Computed values

NiNaKF6 (F-43m, cubic) | DFT-r2SCAN (remark: doubtful: the cell and its end members may not have kept one structure) | ΔE_mix vs. Fm-3m K2NiF6 and Fm-3m Na2NiF6: 13.98 meV atom⁻¹
Al2PdO4 (Fd-3m, cubic) | DFT-PBEsol | DOS near EF (about ±0.4 eV): 0.592 states/eV per atom
Bi2InAg3O6 (C2/m, monoclinic) | DFT-PBE | mass per unit volume: 7.466 g/cm^3 | mean nearest-neighbour (NN) spacing: 2.148 Å | a-axis length: 6.182 Å | b-axis lattice constant: 10.74 Å | c: 6.708 Å | angle β between the conventional lattice vectors a and c: 108.0 deg
Fe2BaP2 (I4/mmm, tetragonal), (100) surface plane, 7.6 Å thick film | DFT-PBEsol (remark: doubtful) | surface energy: 1.73 J m-2
Na4SSe (P4/mmm), (101) surface, 11.5 Å film | DFT-r2SCAN | ionisation energy: 4.17 eV
W2Mo2S7Se (P3m1), V substituting for Mo (next to 3 S and 3 Se), 16.7% V | PBE+D3(BJ) | a-axis length: 3.167 Å | c: 24.20 Å | average bond length at the dopant site (6 nearest neighbors): 2.403 Å | change in average atomic volume: -0.597 %
ordered W0.5Mo0.5O3 (Amm2, orthorhombic), F(i)⁰ center, 32-atom supercell, referenced to the pure elements | PW91 (remark: doubtful: it includes the strain energy of another functional's geometry) | defect formation energy: 1.94 eV
TiSi (Cmmm), As substituting for Si, under +0.8% of biaxial strain in the (010) plane, 1 in 16 | DFT-PBEsol | DOS near EF (about ±0.4 eV): 0.612 states/eV per atom
hexagonal Na3P (P63/mmc), Ge substituting for P, 1 in 6 | DFT-PBE | M_tot per cell: 1 Bohr magnetons | largest atomic spin magnetic moment: 0.737 Bohr magnetons
AlIn2P2Sb (Imm2, orthorhombic), (010) surface plane, 4.2 Å thick film | PW91 | electron affinity (EA): 3.70 eV
orthorhombic TiLaO3 (Pnma, orthorhombic), (001) surface plane, 11.0 Å thick film | DFT-PBE | DOS near EF (about ±0.2 eV): 0.390 states/eV per atom
SnGe (P63/mmc), (10-10) surface, 17.8 Å film | DFT-PBE (remark: doubtful) | DOS near EF (about ±0.2 eV): 0.448 states/eV per atom
WN (P3m1, trigonal), V(W)⁰ center, 36-atom host supercell | r2SCAN+D3(BJ) | DOS near EF (about ±0.4 eV): 0.536 states/eV per atom
Zn2CdMgO4 (Pm, monoclinic) | BLYP | calculated maximum gap around the Fermi energy: 0.906 eV | calculated energy gap between occupied and unoccupied states: 0.906 eV
GaAl2InO6 (R3, rhombohedral) | DFT-PBEsol (remark: doubtful) | hole eff. mass (directional harmonic avg.): 1.691 m₀
fluorite-type CuAl2, Ge(Al) center, 25% Ge doping | DFT-r2SCAN | DOS near EF (about ±0.4 eV): 0.249 states/eV per atom
WSiC2 (P63mc), (11-20) surface, 4.6 Å film | DFT-PBE (remark: doubtful: it includes the strain energy of another functional's geometry) | surface energy: 2.03 J m-2
Cd6S3TeSe2 (P31m, trigonal), (10-10) surface plane, 19.5 Å thick film | DFT-PBE | surface energy: 0.23 J m-2
Co2LiNaCs4F12 (R3m, rhombohedral) | MACE-MPA-0 (machine-learned potential) (remark: doubtful: the cell and its end members may not have kept one structure) | ΔE_mix vs. R-3m Cs2NaCoF6 and R-3m Cs2LiCoF6: 0.032 meV atom⁻¹
Al2GaPAs2 (P3m1, trigonal) | DFT-PBEsol | formation energy: -0.43 eV per atom
ε-FeSi (P213), (001) surface, 6.6 Å film | DFT-PBEsol (remark: doubtful) | workfunction: 4.68 eV
Ta3CN2 (Amm2, orthorhombic), (010) surface plane, 4.6 Å thick film | DFT-PBE | DOS near EF (about ±0.2 eV): 1.056 states/eV per atom
NbYO4 (P2_1, monoclinic), (100) surface plane, 15.3 Å thick film | HSE06@PBE | ionisation energy: 7.99 eV
InAlPSb (Pmm2) | DFT-PBEsol | a-axis length: 4.205 Å | b-axis lattice constant: 4.272 Å | c: 6.007 Å